Compound, Symmetry, Method, Elastic shear modulus [GPa], Young's modulus [GPa], observed
L12 AgPt₃, Pm3̄m, r²SCAN, 64, 176, -
GaMn₂TiC₂, P6₃/mmc, r²SCAN, 116, 283, -
brown phase CuNd₂BaO₅, -, r²SCAN, 66, 170, -
Mg₂GeO₄, Fd3̄m, r²SCAN+U, 109, 272, "shear modulus = 110 GPa (spinel, single crystal, 298 K)"
CuAu-ordered GaAlAs2, P-4m2, r²SCAN, 46, 115, -
Cu3Ru4O12, Im-3, r²SCAN, 109, 284, -
CaSc2Rh3, P4/mmm, r²SCAN, 50, 130, -
RhBiS, P2₁3, r²SCAN+rVV10, 69, 175, -
Cu2ZnGeTe3S, Cm, r²SCAN+rVV10, 28, 74, -
GaCo₄Ti₃, R3̄m, r²SCAN, 103, 257, -
Al₂SrTe₂Se₂, Cccm, r²SCAN+rVV10, 18, 46, -
MoTaCa₂O₆, P2₁/c, r²SCAN+U, 89, 228, -
ZnOs₅Si₄, P4/mmm, r²SCAN, 111, 295, -
Mn₃NiMgO₈, R3̄m, r²SCAN+U, 74, 184, -
ScCuBaTe₃, Cmcm, r²SCAN, 24, 59, -
Th₄As₃Se, Pmmm, r²SCAN+rVV10, 46, 121, -
Mg2Rh3Si, R-3m, r²SCAN, 68, 178, -
rock-salt ScSb, -, GGA-PBEsol, 38, 96, -
Sn₂Mg₂SbP₃, C2, r²SCAN+rVV10, 26, 67, -
Bi6FeNb3O18, P1, r²SCAN, 48, 117, -
IrRb₂F₆, P3̄m1, r²SCAN, 13, 35, -
MoWSi₄, P4/mmm, r²SCAN, 203, 469, -
Cr3Ni, Cmmm, r²SCAN, 85, 208, -
Li4Hf3S8, R-3m, r²SCAN+rVV10, 20, 53, -